Calculated properties

According to DFT-r2SCAN, monoclinic β-Ga2O3 (C2/m) with 1.67% of the Ga atoms replaced by Nb (6.3×10²⁰ cm⁻³) (periodic array of neutral dopants, site beside 6 O, at the undoped r2SCAN lattice, site symmetry m, no spin-orbit coupling) (remark: not checked against measurements; dopant states pin the Fermi level, so the carrier count is an estimate) has a projection of the CBM state onto Nb of 2.0 % and a conduction band edge spin splitting (minority minus majority) of -0.004 eV.